First-principles data

intermetallic Zr₂Ni₂In in P4/mbm, crystal structure from r2SCAN / DFT-r2SCAN / vF (Fermi-surface average) 4.08 ×10⁵ m/s
intermetallic Na₂CdSn in P6₃/mmc, crystal structure from r2SCAN / LAK (remark: its Fermi surface is small, so slight doping could change this greatly) / vF (Fermi-surface average) 3.49 ×10⁵ m/s
luberoite (Pt₅Se₄), r2SCAN-relaxed structure, b < a < c / r²SCAN + SOC / vF (Fermi-surface average) 4.52 ×10⁵ m/s
Au3In in Pmmn, r2SCAN structure, axes a < c < b / r²SCAN + SOC / vF (Fermi-surface average) 12.4 ×10⁵ m/s